{"compound": "tetragonal LiBe2Ge2", "space_group": "#129", "method": "LDA", "remark": "doubtful", "average DOS within approximately ±0.2 eV of the Fermi level [states/eV per atom]": 0.202}
{"compound": "hcp Co", "space_group": "#194", "method": "PBE", "average DOS within approximately ±0.2 eV of the Fermi level [states/eV per atom]": 0.899, "spin polarization near the Fermi level [%]": -65.72, "isotropic shear modulus μ (Hill approximation) [GPa]": 105.0, "Young's modulus E in the Hill approximation [GPa]": 270.9, "elastic stiffness c11 [GPa]": 360.7, "elastic stiffness c12 [GPa]": 170.6, "observed": "shear modulus = 78 GPa, Young's modulus = 210 GPa (298 K), C11 = 307 GPa (hcp, 298 K), C12 = 165 GPa (single crystal, 298 K)"}
{"compound": "ZrPtS2Se2", "space_group": "P-3m1", "method": "LDA", "average DOS within approximately ±0.2 eV of the Fermi level [states/eV per atom]": 0.141}
{"compound": "cubic CoPtAl", "space_group": "#216", "method": "LDA", "average DOS within approximately ±0.2 eV of the Fermi level [states/eV per atom]": 1.283, "⟨v_F⟩ [10⁵ m/s]": 2.261, "spin polarization near the Fermi level [%]": -68.47, "max. atomic spin moment m_s [μB]": 1.528}
{"compound": "orthorhombic HfNbB2", "space_group": "#31", "method": "PBEsol", "average DOS within approximately ±0.2 eV of the Fermi level [states/eV per atom]": 0.341}
{"compound": "hexagonal Zn2PF", "space_group": "#187", "method": "PBEsol+D3", "remark": "doubtful", "average DOS within approximately ±0.2 eV of the Fermi level [states/eV per atom]": 0.082}
{"compound": "monoclinic Co2InSb", "space_group": "#4", "method": "PBE", "remark": "doubtful", "average DOS within approximately ±0.2 eV of the Fermi level [states/eV per atom]": 0.944}
{"compound": "cubic VFe2Hf", "space_group": "#225", "method": "PBEsol", "average DOS within approximately ±0.2 eV of the Fermi level [states/eV per atom]": 0.946, "⟨v_F⟩ [10⁵ m/s]": 2.605, "spin polarization near the Fermi level [%]": 60.15, "isotropic shear modulus μ (Hill approximation) [GPa]": 58.94, "Young's modulus E in the Hill approximation [GPa]": 161.1, "elastic stiffness c11 [GPa]": 314.1}
{"compound": "rhombohedral EuHfP2", "space_group": "#166", "system": "1.5 GPa", "method": "r²SCAN", "remark": "doubtful", "average DOS within approximately ±0.2 eV of the Fermi level [states/eV per atom]": 0.587, "spin polarization near the Fermi level [%]": 73.99}
{"compound": "Ta2WMoP4", "space_group": "P3m1", "method": "PBEsol", "average DOS within approximately ±0.2 eV of the Fermi level [states/eV per atom]": 0.420}
{"compound": "cubic CoGe", "space_group": "#221", "method": "r²SCAN", "average DOS within approximately ±0.2 eV of the Fermi level [states/eV per atom]": 0.257, "spin polarization near the Fermi level [%]": 30.80, "max. atomic spin moment m_s [μB]": 0.979}
{"compound": "tetragonal BiInO2Te", "space_group": "#107", "method": "PBE", "average DOS within approximately ±0.2 eV of the Fermi level [states/eV per atom]": 0.200}
{"compound": "cubic ZrW2", "space_group": "#227", "system": "under uniaxial strain of -1.2% in the [111] direction", "method": "PBEsol", "average DOS within approximately ±0.2 eV of the Fermi level [states/eV per atom]": 0.457, "E_strained − E_unstrained [meV/atom]": 2.209, "tension-positive uniaxial stress [GPa]": -3.138}
{"compound": "Hg3Bi2", "space_group": "Pn-3m", "method": "PBEsol", "remark": "doubtful", "average DOS within approximately ±0.2 eV of the Fermi level [states/eV per atom]": 0.573}
{"compound": "Fe3CoB4", "space_group": "Imm2", "method": "PBE", "average DOS within approximately ±0.2 eV of the Fermi level [states/eV per atom]": 0.518, "spin polarization near the Fermi level [%]": -55.76, "max. atomic spin moment m_s [μB]": 1.635}
{"compound": "monoclinic CoCrSi2", "space_group": "#4", "system": "[001]–[010] shear strain: +4.5%", "method": "PBE", "average DOS within approximately ±0.2 eV of the Fermi level [states/eV per atom]": 0.730, "spin polarization near the Fermi level [%]": -13.28, "max. atomic spin moment m_s [μB]": 0.452, "E_strained − E_unstrained [meV/atom]": 7.893, "τ [GPa]": 4.824}
{"compound": "orthorhombic Ru5Pt3", "space_group": "#25", "system": "under uniaxial strain of +2% in the [100] direction", "method": "PBE", "average DOS within approximately ±0.2 eV of the Fermi level [states/eV per atom]": 1.188, "E_strained − E_unstrained [meV/atom]": 5.463, "tension-positive uniaxial stress [GPa]": 5.812}
{"compound": "orthorhombic V3Mn", "space_group": "#65", "system": "under uniaxial strain of +2.4% in the [001] direction", "method": "PBE", "average DOS within approximately ±0.2 eV of the Fermi level [states/eV per atom]": 1.013, "E_strained − E_unstrained [meV/atom]": 4.310, "tension-positive uniaxial stress [GPa]": 4.439}
{"compound": "orthorhombic IrRuGe2", "space_group": "#26", "method": "LDA", "average DOS within approximately ±0.2 eV of the Fermi level [states/eV per atom]": 0.460}
{"compound": "monoclinic MoNbS3Se", "space_group": "#6", "method": "r2SCAN+rVV10", "average DOS within approximately ±0.2 eV of the Fermi level [states/eV per atom]": 0.422}
{"compound": "InAu2Sb3", "space_group": "Imm2", "method": "revPBE+D3(BJ)", "average DOS within approximately ±0.2 eV of the Fermi level [states/eV per atom]": 0.438}
{"compound": "cubic ThFe2", "space_group": "#227", "method": "LDA (VWN)", "average DOS within approximately ±0.2 eV of the Fermi level [states/eV per atom]": 1.317, "spin polarization near the Fermi level [%]": -59.92, "max. atomic spin moment m_s [μB]": 1.828}
{"compound": "orthorhombic Ta2CSi", "space_group": "#59", "method": "r2SCAN+SOC", "average DOS within approximately ±0.2 eV of the Fermi level [states/eV per atom]": 0.456}
{"compound": "PtCu3", "space_group": "Pm-3m", "method": "r²SCAN", "average DOS within approximately ±0.2 eV of the Fermi level [states/eV per atom]": 0.391}